Mg3NiO4 (Cmmm)
functional: r2SCAN+rVV10
maximum site-projected spin moment: 1.671 Bohr magnetons

Ra2LaOsO6 (Fm-3m, no. 225)
functional: r²SCAN
remark: not the ground state
maximum site-projected spin moment: 1.622 Bohr magnetons

RaMn2O3 (C2/m)
functional: r2SCAN+rVV10
maximum site-projected spin moment: 4.149 Bohr magnetons

BaCrSn2F8 (P-1)
functional: r²SCAN
maximum site-projected spin moment: 3.144 Bohr magnetons

CmCl3 (P63/m, no. 176), (0001) slab, film 4.1 angstroms in thickness
functional: HSE06
maximum site-projected spin moment: 6.771 Bohr magnetons

K2MnReF12 (R-3m, no. 166)
functional: HSE06
maximum site-projected spin moment: 2.893 Bohr magnetons

Rb2NaRuF6 (Fm-3m, no. 225), (110) slab, film 6.0 angstroms in thickness
functional: r²SCAN
maximum site-projected spin moment: 0.689 Bohr magnetons

TiVO3 (R3c, no. 161)
functional: HSE06
remark: not the ground state
maximum site-projected spin moment: 2.410 Bohr magnetons

Tl2MnSnTe4 (I-42m, no. 121), (100) slab, film 8.4 angstroms in thickness
functional: r²SCAN
remark: not the ground state
maximum site-projected spin moment: 4.525 Bohr magnetons

Ba2UMnO6 (Fm-3m)
functional: SOGGA
maximum site-projected spin moment: 4.122 Bohr magnetons

two-layer pseudowollastonite (CaSiO3) (C2/c), Nb substituting for Si (site 1 of 2), 1 in 6
functional: PBEsol
remark: doubtful: two programs disagree under PBEsol
maximum site-projected spin moment: 0.384 Bohr magnetons

BaSrCrNbO6 (F-43m, no. 216)
functional: PBEsol+SOC
remark: not the ground state
maximum site-projected spin moment: 2.645 Bohr magnetons
largest orbital moment magnitude on any atom: 0.037 Bohr magnetons

Rb2FeI4 (P21)
functional: PBEsol
maximum site-projected spin moment: 3.291 Bohr magnetons

NaRuBi2O6 (P21/c, no. 14), (001) slab, film 4.0 angstroms in thickness
functional: HSE06
remark: not the ground state
maximum site-projected spin moment: 1.709 Bohr magnetons

Pb2SO4F2 (C2/c, no. 15), Se atom occupying a F lattice site (Se_F), 1-in-8 replacement
functional: r²SCAN
remark: doubtful: two programs disagree under PBEsol
maximum site-projected spin moment: 0.578 Bohr magnetons

Mg4Ce2PtCu (Pm)
functional: mBEEF
maximum site-projected spin moment: 1.027 Bohr magnetons

Cu6CrO8 (Fm-3m, no. 225)
functional: HSE06
remark: doubtful
maximum site-projected spin moment: 2.339 Bohr magnetons

Cs2K2OsO4 (C2/m, no. 12), (010) slab, film 6.4 angstroms in thickness
functional: AM05
maximum site-projected spin moment: 1.161 Bohr magnetons

akimotoite (MgSiO3), W atom occupying a Mg lattice site (W_Mg), 1-in-14 replacement
functional: r²SCAN
remark: doubtful: two programs disagree under PBEsol
maximum site-projected spin moment: 1.096 Bohr magnetons

CsRb2IrO4 (I-4m2)
functional: r²SCAN
maximum site-projected spin moment: 0.784 Bohr magnetons

TlMnAsI6 (P312, no. 149), (11-20) slab, film 7.3 angstroms in thickness
functional: GAM
maximum site-projected spin moment: 4.373 Bohr magnetons

CrAg8 (I4/mmm, no. 139), (001) slab, film 4.1 angstroms in thickness
functional: PBEsol
maximum site-projected spin moment: 4.066 Bohr magnetons

K2VCl3F (Immm, no. 71)
functional: PBEsol
remark: not the ground state
maximum site-projected spin moment: 2.282 Bohr magnetons

CuPbF6 (R-3), (11-20) surface, 10.8 Å film
functional: HSE06
maximum site-projected spin moment: 0.853 Bohr magnetons